AM05 run on orthorhombic Ag₂SbOF₅ (Imm2) finished: conduction-band effective mass = 0.57 mₑ